Simulation summary

Q: What does TASK give for near-interfacial O_i defect in an a-SiO2/a-InGaZnO4 stack (3.2 Å into the amorphous InGaZnO4 from interface 2, bonded to 2 In + 1 O at charge +1, bonded to 3 In + 1 Zn at charge -2) (remark: one site in one model; the glass itself may hold the carrier; includes a wider rearrangement of the stack; the same calculation in HSE06 missed its lab check)?
A: The transition level above valence band of amorphous InGaZnO4 (+1/0) is 0.48 eV.

Task: estimate the TASK result for defect complex of N_O and H near the interface of amorphous Al2O3 on amorphous InGaZnO4 (2.7 Å into the a-InGaZnO4 from interface 2) (remark: one site in one model; a metastable level in HSE06; the glass itself may hold the carrier; includes a wider rearrangement of the stack; an unsure charge correction; its depth differs with its charge; the same calculation in HSE06 missed its lab check).
Answer: transition level above valence band of amorphous InGaZnO4 (+2/+1) 1.54 eV

Task: estimate the r2SCAN result for near-interfacial O_i defect in an a-HfO2/a-InGaZnO4 stack (0.5 Å into the amorphous HfO2 from interface 1, bonded to 1 Hf + 1 O + 1 Zn at charge 0, bonded to 1 Hf + 1 In + 1 Zn at charge -2) (remark: one site in one model; includes a wider rearrangement of the stack; not converged with the cell's size; its depth differs with its charge; the same calculation in HSE06 missed its lab check).
Answer: transition level above valence band of amorphous InGaZnO4 (0/-2) 1.14 eV